## interstitial hydrogen in amorphous indium tin zinc oxide (In:Sn:Zn = 3:1:2), averaged over all O with 2 In and 1 Zn nearest neighbours
r2SCAN meta-GGA results
remark: a learned potential made the glass; not checked against measurements
energy offset from the mean O site, q = +1: -0.44 eV